First-principles data

| Compound | Space group | System | Method | Remark | Result |
|---|---|---|---|---|---|
| CSe2 | Cmce | pressurized to 0.5 GPa | rVV10 | - | shear modulus (Hill average) 4.43 GPa; Young's modulus (Hill average) 11.94 GPa; Poisson's ratio (Hill average) 0.347 |
| YAlB2O6 | R-3 | - | SevenNet-0 (machine-learned potential) | - | shear modulus (Hill average) 74.00 GPa; Young's modulus (Hill average) 191.6 GPa; elastic constant C11 332.0 GPa; elastic constant C12 116.9 GPa; elastic constant C13 90.55 GPa; elastic constant C33 194.8 GPa |
| intermetallic Hf3Ga2 | P4/mbm | - | SevenNet-l3i5 (machine-learned potential) | - | shear modulus (Hill average) 37.36 GPa; Young's modulus (Hill average) 102.2 GPa; elastic constant C11 179.1 GPa; elastic constant C12 108.4 GPa; elastic constant C13 112.6 GPa; elastic constant C33 139.9 GPa |
| intermetallic Au7Al | P-1 | - | PET-MAD-S 1.6 (machine-learned potential) | doubtful | shear modulus (Hill average) 17.65 GPa; Young's modulus (Hill average) 50.28 GPa; Poisson's ratio (Hill average) 0.425; longitudinal speed of sound in a polycrystal 2.841 km/s; transverse speed of sound in a polycrystal 1.028 km/s; elastic Debye temperature 133.9 K |
| Pb2SiS4 | Ama2 | - | SevenNet-0 (machine-learned potential) | - | shear modulus (Hill average) 7.47 GPa; Young's modulus (Hill average) 20.17 GPa; Poisson's ratio (Hill average) 0.350; longitudinal speed of sound in a polycrystal 2.485 km/s; transverse speed of sound in a polycrystal 1.192 km/s; elastic Debye temperature 135.1 K |
| Hf3Zr3FeBi2 | P-62m | - | SevenNet-l3i5 (machine-learned potential) | - | shear modulus (Hill average) 27.06 GPa; Young's modulus (Hill average) 75.15 GPa; elastic constant C11 148.6 GPa; elastic constant C12 100.7 GPa; elastic constant C13 100.1 GPa; elastic constant C33 119.7 GPa |
| Ga2AlN2P | Imm2 | - | DFT (LDA) | - | shear modulus (Hill average) 80.53 GPa; Young's modulus (Hill average) 206.1 GPa; Poisson's ratio (Hill average) 0.279; Vickers hardness (empirical estimate) 12.16 GPa; longitudinal speed of sound in a polycrystal 7.579 km/s |
| Zr6CBi | R-3 | - | SevenNet-0 (machine-learned potential) | - | shear modulus (Hill average) 17.01 GPa; Young's modulus (Hill average) 47.61 GPa; elastic constant C11 108.0 GPa; elastic constant C12 69.58 GPa; elastic constant C13 63.58 GPa; elastic constant C33 99.79 GPa |